Simulation summary

Sc3Ti13C8 (P-3m1), dilute O solute; DFT (r2SCAN); heat of solution of O on C's site -6.02 eV; heat of solution of O on C's site at saturation 0.52 eV; change of volume by one atom of O on C's site -2.4 Å³
Y₃C₂ (#12), dilute O dopant; DFT (r2SCAN); heat of solution of O on C's site -7.05 eV; heat of solution of O on C's site at saturation -0.48 eV; change of volume by one atom of O on C's site -5.8 Å³